Task: estimate the HSEsol result for the (11-20) surface of BeZnS<sub>2</sub> (beryllium zinc sulfide) (space group #8) (7.2 Å film).
Answer: electron affinity (EA) 2.84 eV

Task: estimate the HSE06 result for the (110) surface of CdHg<sub>2</sub>Se<sub>2</sub>Te (space group #36) (13.2 Å film).
Answer: electron affinity (EA) 4.46 eV

Task: estimate the SG4 result for the (100) surface of InAl<sub>2</sub>NP<sub>2</sub> (space group #44) (9.4 Å film).
Answer: electron affinity (EA) 4.04 eV

Q: What does HISS give for the (110) surface of In<sub>2</sub>GeTe (space group #122) (6.8 Å film)?
A: The electron affinity (EA) is 4.13 eV.